Calculated properties

formula	space group	theory	remark	result
PdPt4W	Pmmm, no. 47	r2SCAN	-	average interband ε₂ between 800 and 2500 nm 63
Ta2Cr2C3	C2/m	r2SCAN	-	size of the spin moment per chromium atom with spin-orbit interaction included 1.32 μB
C8H24Br2N4	P21/c	r²SCAN+rVV10	-	electric field gradient (EFG) Vzz at bromine nuclei -6.33 ×10²¹ V/m²; EFG asymmetry parameter η at the Br site 0.65; Br quadrupolar coupling magnitude 47.3 MHz; highest zero-field quadrupole resonance frequency of the Br nuclei 25.2 MHz
GaRhRuTi	F-43m, no. 216	r2SCAN	-	Pugh's ductility index (B/G) 1.88; P-wave velocity VP 6.39 km/s; sound velocity vT (shear mode) 3.56 km/s; average sound speed v_avg 3.97 km/s; TD 492 K; minimum lattice thermal conductivity 1.3 W/mK
Tl3Cu2F7	I4/mmm	HSE06	-	maximum absolute site-projected moment within Cu spheres 0.82 μB
CsF6GaMn	Imma, no. 74	r²SCAN+U shifted to the HSE06 gap	-	direct-transition absorption onset at α = 1 × 10⁴ cm⁻¹ 5.60 eV; calculated absorption onset energy minus bandgap 0.97 eV; direct-transition absorption onset at α = 10 × 10⁴ cm⁻¹ 8.69 eV; direct-transition absorption coefficient α(589 nm) 0.00 per μm; ideal solar conversion efficiency of a 0.5 micron thick PV cell without phonon-assisted absorption 0.0 %
Sn2TeSe	R3m	r²SCAN+rVV10	-	spectral position of the reflectivity minimum 500 nm; reflectance at the dip 47 %
HfTi4Bi4	I4/m	r2SCAN	-	size of the spin moment per hafnium atom with spin-orbit interaction included 0.32 μB; size of the spin moment per titanium atom with spin-orbit interaction included 0.88 μB; net spin magnetisation including spin-orbit coupling 4.57 μB per formula unit
Au2GaSc3	P4/mmm, no. 123	r2SCAN	metallic, and in good metals electrons carry most of the heat	Pugh's ductility index (B/G) 2.53; P-wave velocity VP 4.28 km/s; sound velocity vT (shear mode) 2.18 km/s; average sound speed v_avg 2.44 km/s; TD 271 K; minimum lattice thermal conductivity 0.67 W/mK
F2FeO8P2V	P-1, no. 2	r²SCAN+U shifted to the HSE06 gap	-	refractive index in the long-wavelength limit 2.12; electronic part of the relative permittivity (εel) 4.51; index of refraction at 589 nm 2.38; birefringence Δn at long wavelengths 0.403; birefringence Δn at 589 nm 0.660; direct-transition absorption onset at α = 1 × 10⁴ cm⁻¹ 2.58 eV
La3O8Pu	Cmcm, no. 63	r²SCAN+U	-	5f orbital population per Pu atom (occupied states) 4.7; occupied Pu 5f band centre relative to the VBM -1.98 eV; 2p orbital population per O atom (occupied states) 4.6; occupied O 2p band centre relative to the VBM -1.85 eV
Ti6MnSb2	P-62m	r2SCAN	-	DOS at EF 0.70 per eV per atom
Ni5Zn4Al	P4/mmm	r2SCAN	-	real dielectric function ε1(633 nm) -8.0; imaginary part of the dielectric function at 633 nm 14
KO12PS2Sb2	P-1, no. 2	r2SCAN	-	hole effective mass at 6° from [1−11] 2.5 m_0; hole effective mass at 14° from [110] 8.9 m_0; hole effective mass at 21° from [1−1−1] 11 m_0
La2MgNi3P4	P-4m2	r2SCAN	-	plasma frequency 2.70 eV; r.m.s. Fermi speed 3.94 ×10⁵ m/s; bulk resistivity × electron mean free path 28.7 ×10⁻¹⁶ Ω m²; smallest intraband plasma frequency 2.40 eV; plasma frequency along the direction where it is highest 2.83 eV; resistivity–mean free path product along the best axis 26.9 ×10⁻¹⁶ Ω m²
InNi3S2Sn	R-3m, no. 166	r2SCAN	-	average interband ε₂ between 800 and 2500 nm 26